Calculated properties

When PdGe2 (Cmce) is calculated with r²SCAN, the mean Bader basin volume (Pd) is 17.4 Å³ and the mean Bader basin volume (Ge) is 17.4 Å³.
We ran r²SCAN on InPdBaGe2 (I4mm) and found that its mean Bader basin volume (Ba) is 26.2 Å³, its mean Bader basin volume (Pd) is 22.6 Å³, its mean Bader basin volume (In) is 24.4 Å³ and its mean Bader basin volume (Ge) is 22.6 Å³.
We ran r2SCAN+rVV10 on C6Te2F12 (P21/c) and found that its mean Bader basin volume (C) is 4.9 Å³, its mean Bader basin volume (Te) is 35.9 Å³ and its mean Bader basin volume (F) is 14.2 Å³.
When Mn21Nb2C6 (Fm-3m) is calculated with r²SCAN, the mean Bader basin volume (Nb) is 14.2 Å³, the mean Bader basin volume (Mn) is 10.9 Å³ and the mean Bader basin volume (C) is 9.8 Å³.
We ran r²SCAN on skutterudite Fe4EuP12 and found that its mean Bader basin volume (Eu) is 16.0 Å³, its mean Bader basin volume (Fe) is 10.0 Å³ and its mean Bader basin volume (P) is 15.0 Å³.
When Mn2Li2As2H (I4/mmm) is calculated with r²SCAN, the mean Bader basin volume (Li) is 3.8 Å³, the mean Bader basin volume (Mn) is 11.6 Å³, the mean Bader basin volume (As) is 32.4 Å³ and the mean Bader basin volume (H) is 6.2 Å³.
When Tl3Cr2PaS6 (C2/m) is calculated with r²SCAN, the mean Bader basin volume (Tl) is 31.3 Å³, the mean Bader basin volume (Cr) is 9.9 Å³, the mean Bader basin volume (Pa) is 18.4 Å³ and the mean Bader basin volume (S) is 25.0 Å³.
We ran r2SCAN+rVV10 on Pu2PaTl3Se6 (C2/m) and found that its mean Bader basin volume (Tl) is 31.4 Å³, its mean Bader basin volume (Pa) is 21.8 Å³, its mean Bader basin volume (Pu) is 22.5 Å³ and its mean Bader basin volume (Se) is 33.2 Å³.
We ran r²SCAN on CuNaSe2 (Pnnm) and found that its mean Bader basin volume (Na) is 9.7 Å³, its mean Bader basin volume (Cu) is 13.9 Å³ and its mean Bader basin volume (Se) is 33.4 Å³.
When Rb2AgCuBr4Cl2 (I4/mmm) is calculated with r2SCAN+U+rVV10, the mean Bader basin volume (Rb) is 28.0 Å³, the mean Bader basin volume (Ag) is 16.5 Å³, the mean Bader basin volume (Cu) is 11.4 Å³, the mean Bader basin volume (Br) is 32.9 Å³ and the mean Bader basin volume (Cl) is 29.3 Å³.
We ran r²SCAN on K3TaF8 (potassium octafluorotantalate) (P63mc) and found that its mean Bader basin volume (K) is 18.7 Å³, its mean Bader basin volume (Ta) is 8.5 Å³ and its mean Bader basin volume (F) is 14.8 Å³.
When SnGa2Au3 (Pmma) is calculated with r²SCAN, the mean Bader basin volume (Au) is 23.3 Å³, the mean Bader basin volume (Ga) is 14.4 Å³ and the mean Bader basin volume (Sn) is 23.9 Å³.
When ordered Ba0.5Sr0.5In2 (Imm2) is calculated with r²SCAN, the mean Bader basin volume (Ba) is 29.7 Å³, the mean Bader basin volume (Sr) is 22.6 Å³ and the mean Bader basin volume (In) is 33.9 Å³.
We ran r2SCAN+rVV10 on Na4USe5 (I4/m) and found that its mean Bader basin volume (Na) is 9.3 Å³, its mean Bader basin volume (U) is 19.1 Å³ and its mean Bader basin volume (Se) is 38.0 Å³.
We ran r²SCAN on In9Sr2Ba (R-3m) and found that its mean Bader basin volume (Ba) is 30.6 Å³, its mean Bader basin volume (Sr) is 22.4 Å³ and its mean Bader basin volume (In) is 30.7 Å³.
When Zn5Mg7La (Imm2) is calculated with r²SCAN, the mean Bader basin volume (La) is 26.9 Å³, the mean Bader basin volume (Mg) is 9.0 Å³ and the mean Bader basin volume (Zn) is 30.9 Å³.
When Pd4Ti3As4 (Pm) is calculated with r²SCAN, the mean Bader basin volume (Ti) is 10.6 Å³, the mean Bader basin volume (Pd) is 17.8 Å³ and the mean Bader basin volume (As) is 20.2 Å³.
When FeSr3Ge2O9 (P-3m1) is calculated with r2SCAN+U, the mean Bader basin volume (Sr) is 14.8 Å³, the mean Bader basin volume (Fe) is 6.8 Å³, the mean Bader basin volume (Ge) is 6.0 Å³ and the mean Bader basin volume (O) is 11.7 Å³.
We ran r²SCAN on Zn3AsP (P21/m) and found that its mean Bader basin volume (Zn) is 14.8 Å³, its mean Bader basin volume (As) is 27.1 Å³ and its mean Bader basin volume (P) is 25.2 Å³.
When InMnSc2 (P4/mmm) is calculated with r²SCAN, the mean Bader basin volume (Sc) is 13.3 Å³, the mean Bader basin volume (Mn) is 26.0 Å³ and the mean Bader basin volume (In) is 31.1 Å³.
We ran r²SCAN on GaMn4C2 (Cmcm) and found that its mean Bader basin volume (Mn) is 10.0 Å³, its mean Bader basin volume (Ga) is 16.1 Å³ and its mean Bader basin volume (C) is 10.1 Å³.
When NaIF4 (I4/mcm) is calculated with r²SCAN, the mean Bader basin volume (Na) is 9.1 Å³, the mean Bader basin volume (I) is 21.8 Å³ and the mean Bader basin volume (F) is 15.4 Å³.
We ran r²SCAN on GaPd4La2P3 (P-4m2) and found that its mean Bader basin volume (La) is 20.7 Å³, its mean Bader basin volume (Pd) is 18.1 Å³, its mean Bader basin volume (Ga) is 14.7 Å³ and its mean Bader basin volume (P) is 18.0 Å³.
When LiHSeO3 (lithium hydrogen selenite) (P212121) is calculated with r²SCAN, the mean Bader basin volume (Li) is 3.1 Å³, the mean Bader basin volume (H) is 1.5 Å³, the mean Bader basin volume (Se) is 17.1 Å³ and the mean Bader basin volume (O) is 17.4 Å³.